Computed values

Compound	System	Functional	Remark	ΔE_mix vs. isostructural 2D SbGaSe2Te and 2D SbGaSe2S [meV/atom]
Sb3Ga3Se6Te2S	sheet	PBE+D3(BJ)	doubtful: it includes the strain energy of another functional's geometry	-3.738